Q: What does r2SCAN-D4/SMD//B3LYP-D4 give for the aqueous cleavage of the Ti-O bond of Ti(OH)F2-OTi(OH)3 (a cluster model of TiO2) by H2O2 (keeping its O-O bond) (3 further explicit waters, etchant at 1 mol/L, a path on which the metal first binds the new group) (remark: this method missed its lab check; the metal has fewer neighbors than in many solids, so may react far more easily than its film; the metal may hold too few waters; ωB97M-V's barriers on metals are below measured ones; forms with a further bridge, which can be much lower, were left out)?
A: The activation free energy at 25 °C (largest rise from the reactants or any earlier minimum) is 41.6 kJ/mol and the log10 of the per-bond transition state theory rate in s⁻¹ at 25 °C in 1 M etchant is 5.5.

Q: What does PBE0-D3(BJ)/SMD//B3LYP-D4 give for the Si-Si bond-breaking attack of OH⁻(aq) on the SiF$_3$-SiH$_2$F cluster model of silicon (associative pathway, 3 additional explicit waters, etchant concentration 1 mol/L) (remark: this method missed its lab check)?
A: The activation free energy at 25 °C (largest rise from the reactants or any earlier minimum) is 79.0 kJ/mol and the log10 of the per-bond transition state theory rate in s⁻¹ at 25 °C in 1 M etchant is -1.1.

Q: What does PBE0-D3(BJ)/SMD//B3LYP-D4 give for the aqueous cleavage of the B-N bond of B(NH2)2-NHB(NH2)2 (a cluster model of boron nitride) by water (3 further explicit waters, in pure water, associative path) (remark: this method missed its lab check)?
A: The activation free energy at 25 °C (largest rise from the reactants or any earlier minimum) is 90.4 kJ/mol and the lg(k/s⁻¹) per bond from Eyring theory in pure H2O at 25 °C is -3.0.

Q: What does ωB97M-V/C-PCM//B3LYP-D4 give for the aqueous-phase reaction GeH(SiH$_3$)$_2$-OH + OH⁻ breaking the Ge-O bond (cluster model of SiGe) (associative pathway, 3 additional explicit waters, etchant concentration 1 mol/L) (remark: this method missed its lab check)?
A: The activation free energy at 25 °C (largest rise from the reactants or any earlier minimum) is 33.4 kJ/mol and the log10 of the per-bond transition state theory rate in s⁻¹ at 25 °C in 1 M etchant is 6.9.

Q: What does LC-ωPBE-D3(BJ)/SMD//B3LYP-D4 give for the water-mediated scission of the Si–O bond in the silicon model cluster Si(SiH$_3$)$_3$–OH in the aqueous phase (competing associative path, not the lowest found, 3 extra explicit waters, pure water) (remark: this method missed its lab check)?
A: The activation free energy at 25 °C (largest rise from the reactants or any earlier minimum) is 107.3 kJ/mol.

Q: What does PBE0-D3(BJ)/SMD//B3LYP-D4 give for the aqueous-phase scission of the Si-C linkage by F⁻ in the Si(OH)$_3$-CH$_3$ cluster representing a low-κ organosilicate dielectric (associative pathway, 4 additional explicit waters, etchant concentration 1 mol/L) (remark: this method missed its lab check)?
A: The activation free energy at 25 °C (largest rise from the reactants or any earlier minimum) is 156.1 kJ/mol and the log10 of the per-bond transition state theory rate in s⁻¹ at 25 °C in 1 M etchant is -14.6.

Q: What does DLPNO-CCSD(T)/CBS//B3LYP-D4 plus ωB97M-V/SMD solvation give for the aqueous cleavage of the Ge-H bond of GeH3-H by NH2O⁻ (3 further explicit waters, etchant at 1 mol/L, an alternative to the lowest path found, direct path with no adduct) (remark: this method missed its lab check; ωB97M-V's barriers for Ge and SiGe are far above those from measured etch rates)?
A: The activation free energy at 25 °C (largest rise from the reactants or any earlier minimum) is 140.8 kJ/mol.

Task: estimate the ωB97M-V/SMD//B3LYP-D4 result for the aqueous cleavage of the Si-N bond of Si(NHSiH3)(NH2)2-NH2 (a cluster model of silicon nitride) by F⁻ with NH4⁺ (3 further explicit waters, etchant at 1 mol/L, its parts already together, associative path) (remark: this method missed its lab check; ωB97M-V's Si-N barriers are far below those from measured etch rates).
Answer: activation free energy at 25 °C (largest rise from the reactants or any earlier minimum) 36.1 kJ/mol and per-bond log10 TST rate (rate in s⁻¹) for 1 M preassociated etchant at T = 25 °C 6.5

Q: What does ωB97M-V/C-PCM//B3LYP-D4 give for the aqueous cleavage of the In-N bond of In(NH2)2(NH3)-NHIn(NH2)2(NH3) (a cluster model of InN) by OH⁻ (3 further explicit waters, etchant at 1 mol/L, hydrolysis) (remark: this method missed its lab check; the metal has fewer neighbors than in many solids, so may react far more easily than its film; the metal may hold too few waters; ωB97M-V's barriers on metals are below measured ones; forms with a further bridge, which can be much lower, were left out)?
A: The activation free energy at 25 °C (largest rise from the reactants or any earlier minimum) is 41.3 kJ/mol and the log10 of the per-bond transition state theory rate in s⁻¹ at 25 °C in 1 M etchant is 5.6.

Task: estimate the PBE0-D3(BJ)/SMD//B3LYP-D4 result for the aqueous cleavage of the Si-N bond of SiF3-NHSiH3 (a cluster model of silicon nitride) by acid hydrolysis with H3O⁺ (2 further explicit waters, etchant at 1 mol/L, associative path) (remark: this method missed its lab check; ωB97M-V's Si-N barriers are far below those from measured etch rates).
Answer: activation free energy at 25 °C (largest rise from the reactants or any earlier minimum) 53.1 kJ/mol and log10 of the per-bond transition state theory rate in s⁻¹ at 25 °C in 1 M etchant 3.5

Task: estimate the r2SCAN-D4/SMD//B3LYP-D4 result for aqueous Ge–Ge bond scission in the Ge model cluster Ge(OH)$_2$F–GeH$_3$ by HF (associative pathway, 3 additional explicit waters, etchant concentration 1 mol/L) (remark: this method missed its lab check; ωB97M-V's barriers for Ge and SiGe are far above those from measured etch rates).
Answer: activation free energy at 25 °C (largest rise from the reactants or any earlier minimum) 162.8 kJ/mol and log10 of the per-bond transition state theory rate in s⁻¹ at 25 °C in 1 M etchant -15.7

Task: estimate the r2SCAN-D4/SMD//B3LYP-D4 result for Si-Si scission by HF(aq) (Si model cluster: Si(SiH$_3$)(OH)$_2$-SiH$_3$) (associative pathway, 6 additional explicit waters, etchant concentration 1 mol/L) (remark: this method missed its lab check; rough, as its top isn't a saddle).
Answer: activation free energy at 25 °C (largest rise from the reactants or any earlier minimum) 62.9 kJ/mol and log10 of the per-bond transition state theory rate in s⁻¹ at 25 °C in 1 M etchant 1.8

Task: estimate the r2SCAN-D4/SMD//B3LYP-D4 result for the aqueous cleavage of the Ge-Si bond of GeH(SiH3)(OH)-SiH3 (a cluster model of SiGe) by F⁻ with NH4⁺ (3 further explicit waters, etchant at 1 mol/L, its parts already together, an alternative to the lowest path found, direct path with no adduct) (remark: this method missed its lab check; ωB97M-V's barriers for Ge and SiGe are far above those from measured etch rates).
Answer: activation free energy at 25 °C (largest rise from the reactants or any earlier minimum) 134.3 kJ/mol

Q: What does ωB97M-V/C-PCM//B3LYP-D4 give for F⁻-induced Si–O bond scission in the SiO$_2$ model cluster Si(OSiH$_3$)F$_2$-OSiH$_3$ in water (associative path, 1 extra explicit water, 1 M etchant) (remark: this method missed its lab check; with so few waters the barrier may be far off)?
A: The activation free energy at 25 °C (largest rise from the reactants or any earlier minimum) is 82.5 kJ/mol and the log10 of the per-bond transition state theory rate in s⁻¹ at 25 °C in 1 M etchant is -1.7.

Q: What does DLPNO-CCSD(T)/CBS//B3LYP-D4 plus ωB97M-V/SMD solvation give for Ge-Si bond oxidation in an aqueous medium with ClO⁻ as the oxidant (SiGe represented by a GeH$_3$-SiH$_3$ cluster) (3 additional explicit waters, etchant concentration 1 mol L⁻¹, via a stepwise oxidation mechanism, not the lowest route located) (remark: this method missed its lab check; the vibrations don't confirm a saddle; only the oxidant's O transfer was searched, and its Cl transfer may be much faster; ωB97M-V's barriers for Ge and SiGe are far above those from measured etch rates)?
A: The activation free energy at 25 °C (largest rise from the reactants or any earlier minimum) is 61.2 kJ/mol.

Q: What does ωB97M-V/C-PCM//B3LYP-D4 give for cleavage of the Si–O bond in Si(CH$_3$)(OH)$_2$-OSiH$_3$, a molecular model of low-k organosilicate glass, by the OH⁻ ion in water (no extra explicit H2O, [etchant] = 1 M, associative mechanism) (remark: this method missed its lab check; with so few waters the barrier may be far off)?
A: The activation free energy at 25 °C (largest rise from the reactants or any earlier minimum) is 53.2 kJ/mol and the log10 of the per-bond transition state theory rate in s⁻¹ at 25 °C in 1 M etchant is 3.5.

Q: What does ωB97M-V/C-PCM//B3LYP-D4 give for the aqueous cleavage of the Y-O bond of Y(OH)2(H2O)-OSi(OH)3 (a cluster model of a silicate of Y) by HF with H3O⁺ (3 further explicit waters, etchant at 1 mol/L, its parts already together, a path on which the metal first binds the new group) (remark: this method missed its lab check; the metal has fewer neighbors than in many solids, so may react far more easily than its film; the metal may hold too few waters; ωB97M-V's barriers on metals are below measured ones; forms with a further bridge, which can be much lower, were left out)?
A: The activation free energy at 25 °C (largest rise from the reactants or any earlier minimum) is 41.4 kJ/mol and the per-bond log10 TST rate (rate in s⁻¹) for 1 M preassociated etchant at T = 25 °C is 5.5.

Task: estimate the ωB97M-V/SMD//B3LYP-D4 result for the aqueous oxidation of the Ge-Si bond in GeH(SiH$_3$)$_2$-SiH$_3$, a cluster model of SiGe, by peracetic acid with HF (3 extra waters included explicitly, relative to the preassociated etchant at 1 M, single-step oxidation path) (remark: this method missed its lab check; ωB97M-V's barriers for Ge and SiGe are far above those from measured etch rates).
Answer: activation free energy at 25 °C (largest rise from the reactants or any earlier minimum) 118.4 kJ/mol and per-bond log10 TST rate (rate in s⁻¹) for 1 M preassociated etchant at T = 25 °C -7.9

Task: estimate the ωB97M-V/C-PCM//B3LYP-D4 result for the reaction of H$_3$PO$_4$ with Si(OH)$_3$–OSiH$_3$ (model compound for SiO$_2$) that cleaves the Si–O linkage in aqueous solution (4 additional explicit water molecules, 1 M etchant, associative pathway, not the lowest path found) (remark: this method missed its lab check).
Answer: activation free energy at 25 °C (largest rise from the reactants or any earlier minimum) 73.7 kJ/mol

Task: estimate the ωB97M-V/C-PCM//B3LYP-D4 result for the aqueous cleavage of the Ti-O bond of Ti(OH)3-OTi(OH)3 (a cluster model of TiO2) by water (helped by NH3) (3 further explicit waters, etchant at 1 mol/L, hydrolysis) (remark: this method missed its lab check; B3LYP-D4 and ωB97M-V disagree, so the saddle may be misplaced; the metal has fewer neighbors than in many solids, so may react far more easily than its film; the metal may hold too few waters; ωB97M-V's barriers on metals are below measured ones; forms with a further bridge, which can be much lower, were left out).
Answer: activation free energy at 25 °C (largest rise from the reactants or any earlier minimum) 22.6 kJ/mol and log10 of the per-bond transition state theory rate in s⁻¹ at 25 °C in 1 M etchant 8.8

Task: estimate the LC-ωPBE-D3(BJ)/SMD//B3LYP-D4 result for the reaction of HF with MoO$_2$(OH)–OMoO$_2$OH (model compound for MoO$_3$) that cleaves the Mo–O linkage in aqueous solution (6 addl. explicit H2O, 1 M etchant, alt. path (not lowest found), ligand association at the metal first) (remark: this method missed its lab check; the metal has fewer neighbors than in many solids, so may react far more easily than its film; the metal may hold too few waters; ωB97M-V's barriers on metals are below measured ones; forms with a further bridge, which can be much lower, were left out).
Answer: activation free energy at 25 °C (largest rise from the reactants or any earlier minimum) 53.2 kJ/mol

Task: estimate the ωB97M-V/SMD//B3LYP-D4 result for the Ge-Ge bond scission of the Ge model cluster GeH(GeH$_3$)$_2$-GeH$_3$ by H$_3$O⁺-mediated acid hydrolysis in water (microsolvated by 3 extra waters, 1 mol/L etchant, direct reaction without forming an adduct, not the most favorable path found) (remark: this method missed its lab check; ωB97M-V's barriers for Ge and SiGe are far above those from measured etch rates).
Answer: activation free energy at 25 °C (largest rise from the reactants or any earlier minimum) 196.0 kJ/mol

Q: What does DLPNO-CCSD(T)/CBS//B3LYP-D4 plus ωB97M-V/SMD solvation give for the aqueous oxidation of the Si-Si bond of SiH2(NH2)-SiH3 (a cluster model of silicon-rich nitride) by HO2⁻ (3 additional explicit water molecules, 1 M etchant, stepwise oxidation) (remark: this method missed its lab check; probably overstates the barrier, as another protonated group would leave first)?
A: The activation free energy at 25 °C (largest rise from the reactants or any earlier minimum, on or off the pathway) is 43.7 kJ/mol and the log10 of the per-bond transition state theory rate in s⁻¹ at 25 °C in 1 M etchant is 5.1.

Q: What does ωB97M-V/SMD//B3LYP-D4 give for the reaction of H$_3$PO$_4$ with Si(OSiH$_3$)(OH)$_2$–OSiH$_3$ (model compound for SiO$_2$) that cleaves the Si–O linkage in aqueous solution (explicit solvation +1 H₂O, etchant 1 mol·L⁻¹, associative alternative to the lowest path located) (remark: this method missed its lab check; a structure keeps a stray imaginary mode)?
A: The activation free energy at 25 °C (largest rise from the reactants or any earlier minimum) is 82.2 kJ/mol.

Task: estimate the r2SCAN-D4/SMD//B3LYP-D4 result for H$_3$PO$_4$-mediated Si–O bond scission in aqueous SiF$_3$-OHf(OH)$_3$ (a molecular model of hafnium silicate) (associative pathway, 3 additional explicit waters, etchant concentration 1 mol/L) (remark: this method missed its lab check; the metal has fewer neighbors than in many solids, so may react far more easily than its film; the metal may hold too few waters; forms with a further bridge, which can be much lower, were left out).
Answer: activation free energy at 25 °C (largest rise from the reactants or any earlier minimum) 57.6 kJ/mol and log10 of the per-bond transition state theory rate in s⁻¹ at 25 °C in 1 M etchant 2.7

Q: What does PBE0-D3(BJ)/SMD//B3LYP-D4 give for the Si-O hydrolysis step in acidic wet etching of SiO$_2$ (modeled by the SiF$_3$-OSi(OH)$_3$ cluster) with aqueous H$_3$O⁺ (2 additional explicit water molecules, 1 M etchant, associative pathway, not the lowest path found) (remark: this method missed its lab check; probably too high, as the hydronium must stay beside the bond)?
A: The activation free energy at 25 °C (largest rise from the reactants or any earlier minimum) is 78.3 kJ/mol.

Q: What does ωB97M-V/C-PCM//B3LYP-D4 give for the NH$_3$-assisted Si(NHSiH$_3$)(OH)$_2$-NHSiH$_3$ + H2O reaction (aqueous Si–N cleavage, silicon nitride cluster model) (associative pathway, 3 additional explicit waters, etchant concentration 1 mol/L) (remark: this method missed its lab check; ωB97M-V's Si-N barriers are far below those from measured etch rates)?
A: The activation free energy at 25 °C (largest rise from the reactants or any earlier minimum) is 73.4 kJ/mol and the log10 of the per-bond transition state theory rate in s⁻¹ at 25 °C in 1 M etchant is -0.1.

Task: estimate the PBE0-D3(BJ)/SMD//B3LYP-D4 result for the Si-H bond of Si(OSiH$_3$)$_3$-H, a model cluster for native silicon oxide, oxidized by aqueous Br$_2$ (oxidation in a single elementary step, 1 molar etchant, 3 more waters included explicitly) (remark: this method missed its lab check).
Answer: activation free energy at 25 °C (largest rise from the reactants or any earlier minimum) 59.6 kJ/mol and log10 of the per-bond transition state theory rate in s⁻¹ at 25 °C in 1 M etchant 2.3

Q: What does LC-ωPBE-D3(BJ)/SMD//B3LYP-D4 give for the water-phase oxidation of Si-H in the SiGe model cluster Si(GeH$_3$)$_3$-H by H$_2$O$_2$ with the F⁻ anion (3 explicit H2O added, c(etchant) = 1 mol/L, etchant parts already associated, alternative path other than the lowest, multistep oxidation) (remark: this method missed its lab check)?
A: The activation free energy at 25 °C (largest rise from the reactants or any earlier minimum) is 158.2 kJ/mol.

Q: What does PBE0-D3(BJ)/SMD//B3LYP-D4 give for the aqueous oxidation of the Si-Si bond of SiF3-Si(SiH3)(GeH3)2 (a cluster model of SiGe) by HO2⁻ (3 further explicit waters, etchant at 1 mol/L, an alternative to the lowest path found, multistep oxidation) (remark: this method missed its lab check; rough, as a constrained structure stands in for a saddle)?
A: The activation free energy at 25 °C (largest rise from the reactants or any earlier minimum) is 54.0 kJ/mol.

Task: estimate the LC-ωPBE-D3(BJ)/SMD//B3LYP-D4 result for Si-Sn bond oxidation in an aqueous medium with HO$_2$⁻ as the oxidant (SiGeSn represented by a SiH$_2$(OH)-SnH$_3$ cluster) (3 additional explicit water molecules, 1 M etchant, stepwise oxidation) (remark: this method missed its lab check).
Answer: activation free energy at 25 °C (largest rise from the reactants or any earlier minimum) 44.9 kJ/mol and log10 of the per-bond transition state theory rate in s⁻¹ at 25 °C in 1 M etchant 4.9

Task: estimate the ωB97M-V/C-PCM//B3LYP-D4 result for the aqueous-phase Si-Si bond-breaking reaction of HF$_2$⁻ with Si(OSiH$_3$)(SiH$_3$)$_2$-SiH$_3$ (a model compound for silicon underneath its native oxide layer) (associative pathway, 3 additional explicit waters, etchant concentration 1 mol/L) (remark: this method missed its lab check).
Answer: activation free energy at 25 °C (largest rise from the reactants or any earlier minimum) 78.4 kJ/mol and log10 of the per-bond transition state theory rate in s⁻¹ at 25 °C in 1 M etchant -0.9